{"compound": "LaRhNiSnSb", "space_group": "P4/nmm", "method": "HSE12s+SOC", "remark": "doubtful", "N(E) within ~0.2 eV of E_F [states/eV per atom]": 0.477}
{"compound": "V2WSiGe5", "space_group": "P1", "method": "DFT-HSE06", "N(E) within ~0.4 eV of E_F [states/eV per atom]": 0.292, "mixing enthalpy with respect to C222 V2WSi6 and C222 V2WGe6 [meV/atom]": 15.58}
{"compound": "1T-ZrTe2", "space_group": "P-3m1", "system": "Pb substituting for Zr, 1 in 9", "method": "r²SCAN+D3(BJ)", "ΔE_sub [eV]": 3.35}
{"compound": "Zr2TiSe3Te3", "space_group": "P3m1", "system": "P substituting for Se (site 3 of 3), 1 in 12", "method": "DFT-r2SCAN", "remark": "doubtful: it includes the strain energy of another functional's geometry", "ΔE_sub [eV]": 1.90}
{"compound": "europium magnesium antimonide (EuMg2Sb2)", "space_group": "P-3m1, No. 164", "system": "neutral Kr at an interstitial site, 30-atom cell, μ_i = μ_i(pure element)", "method": "DFT-HSE06", "remark": "doubtful: it includes the strain energy of another functional's geometry", "E_form [eV]": 3.55}
{"compound": "Hf-Cu-Ga compound Hf6CuGa2", "space_group": "P-62m, No. 189", "system": "Ge-for-Ga substitution, site fraction 1/6", "method": "DFT-r2SCAN", "remark": "doubtful", "ΔE_sub [eV]": -0.50}
{"compound": "cesium rubidium copper phosphide (Cs3RbCu2P2)", "space_group": "Pm, No. 6", "system": "neutral vacancy on the Rb sublattice, 32-atom supercell", "method": "DFT-PBEsol", "remark": "doubtful: the moment doesn't fit the electron count, so bands are partly filled on this k-mesh", "net spin magnetic moment per cell [Bohr magnetons]": 0.749, "maximum spin magnetic moment on a single atom [Bohr magnetons]": 0.042}
{"compound": "Pt1 Se1 Te1", "space_group": "P3m1, No. 156", "method": "r²SCAN+D3(BJ)", "cell length a [Å]": 3.906, "c-axis length [Å]": 25.60}
{"compound": "Mn (manganese)", "space_group": "Fm-3m, No. 225", "system": "Fe on a lattice site, site fraction 1/27", "method": "MACE-MPA-0 (machine-learned potential)", "ΔE_sub [eV]": -0.03}
{"compound": "niobium sulfide (Nb3S4)", "space_group": "P63/m, No. 176", "method": "rMS-RPBEl", "N(E) within ~0.4 eV of E_F [states/eV per atom]": 0.432}
{"compound": "Ba3SiO5 (tribarium silicate)", "space_group": "I4/mcm, No. 140", "method": "DFT-HSE06", "calculated widest gap in the density of states around E_F [eV]": 5.013, "calculated highest occupied to lowest unoccupied eigenvalue gap [eV]": 5.013}
{"compound": "Fe-Ni compound FeNi6", "space_group": "R-3, No. 148", "system": "(10-11) slab, film 12.3 angstroms in thickness", "method": "r²SCAN+rVV10", "magnetic moment [μ_B/atom]": 1.06}
{"compound": "MgPdF4", "space_group": "Cmmm", "system": "(010) surface, 10.0 Å film", "method": "HISS", "calculated VBM–CBM gap [eV]": 0.00}
{"compound": "As2S2Se", "system": "Zn substituting for As (site 2 of 2) in a sheet, 1 in 8", "method": "DFT-PBEsol", "valence band maximum below the vacuum level [eV]": 5.59}
{"compound": "indium aluminum antimonide (In3AlSb4)", "space_group": "Pm, No. 6", "system": "neutral antisite In on the Al sublattice, 32-atom cell, μ_i = μ_i(pure element)", "method": "DFT-PBEsol", "E_form [eV]": 0.05}
{"compound": "ZrSe2 (zirconium diselenide)", "space_group": "P63mc, No. 186", "system": "sheet, thickness of 3 layers", "method": "LDA (VWN)", "remark": "doubtful: the gap is so narrow that the bands may be inverted", "orientationally averaged effective hole mass (harmonic average) [m_e]": 0.167}
{"compound": "H1 N1 Sr1", "space_group": "Pnma, No. 62", "system": "(110) slab, film 10.4 angstroms in thickness", "method": "DFT-r2SCAN", "calculated VBM–CBM gap [eV]": 1.75}
{"compound": "As4 Fe2 Hf7 Ni2 Zr1", "space_group": "Cm, No. 8", "method": "DFT-HSE06", "remark": "doubtful: it includes the strain energy of another functional's geometry", "mixing enthalpy with respect to Pm Zr4FeNiAs2 and Pm Hf4FeNiAs2 [meV/atom]": 3.307}
{"compound": "Mg2MnI6", "system": "sheet", "method": "DFT-PBEsol", "maximum spin magnetic moment on a single atom [Bohr magnetons]": 4.484}
{"compound": "ZnWO4 (zinc tungstate)", "space_group": "P2/c, No. 13", "system": "Pd-for-Zn substitution, site fraction 1/4", "method": "DFT-PBEsol", "calculated highest occupied to lowest unoccupied eigenvalue gap [eV]": 0.158}
{"compound": "rhodium(III) oxide(II)", "system": "(100) slab, film 3.6 angstroms in thickness", "method": "DFT-HSE06", "valence band maximum below the vacuum level [eV]": 5.35}
{"compound": "NiMoO4 (nickel molybdate)", "space_group": "Cmcm, No. 63", "system": "(110) slab, film 14.1 angstroms in thickness", "method": "HISS", "valence band maximum below the vacuum level [eV]": 6.89}
{"compound": "rubidium silver gallium fluoride (RbAgGaF6)", "space_group": "C2, No. 5", "system": "(100) slab, film 11.5 angstroms in thickness", "method": "DFT-HSE06", "remark": "doubtful: the gap is so narrow that the bands may be crossed or inverted", "calculated min. direct gap [eV]": 0.082}
{"compound": "BaMgPdAl", "space_group": "R3m", "method": "r²SCAN+SOC", "volume [Å³/atom]": 27.3}
{"compound": "Nb-Mo-Al compound NbMo2Al8", "system": "(100) film, approximately 14 Å thick, indexed in the unit cell of the ordered structure", "method": "HISS", "N(E) within ~0.2 eV of E_F [states/eV per atom]": 0.158}
{"compound": "C1 Si5", "space_group": "P2/m, No. 10", "system": "As-for-Si substitution (site 3 of 5), site fraction 1/20", "method": "DFT-r2SCAN", "N(E) within ~0.4 eV of E_F [states/eV per atom]": 0.104}
{"compound": "SO3 (sulfur trioxide)", "space_group": "P21/c, No. 14", "system": "Sb-for-S substitution, dopant: Sb, 12.5%", "method": "DFT (LDA)", "net spin magnetic moment per cell [Bohr magnetons]": 1, "maximum spin magnetic moment on a single atom [Bohr magnetons]": 0.516}
{"compound": "palladium gallium germanide (Pd8Ga2Ge)", "space_group": "Immm, No. 71", "system": "(001) slab, film 11.4 angstroms in thickness", "method": "DFT-PBEsol", "E_surf [J m-2]": 1.71}
{"compound": "CdSe (cadmium selenide)", "space_group": "Pmmn, No. 59", "system": "As-for-Se substitution (site 1 of 2), site fraction 1/12", "method": "DFT-r2SCAN", "cell length a [Å]": 4.361, "unit-cell edge length b [Å]": 13.48, "c-axis length [Å]": 6.395, "average distance from the dopant site to its 4 nearest neighbors [Å]": 2.582, "atomic volume change ΔΩ/Ω_0 [%]": -0.208}
{"compound": "lutetium scandium aluminum oxide (Lu2ScAlO6)", "space_group": "C2/m, No. 12", "system": "Zr-for-Sc substitution, site fraction 1/4", "method": "DFT-HSE06", "calculated widest gap in the density of states around E_F [eV]": 4.094, "calculated highest occupied to lowest unoccupied eigenvalue gap [eV]": 1.047, "net spin magnetic moment per cell [Bohr magnetons]": 1, "maximum spin magnetic moment on a single atom [Bohr magnetons]": 0.329}
{"compound": "Ca2Cu3AlGe4", "space_group": "P-4m2", "system": "Ga substituting for Ge (site 2 of 3), 25% Ga", "method": "DFT-HSE06", "N(E) within ~0.4 eV of E_F [states/eV per atom]": 0.241}
{"compound": "TiCrC", "space_group": "R3m", "system": "(11-20) surface, 8.9 Å film", "method": "DFT-r2SCAN", "E_vac − E_F [eV]": 3.26}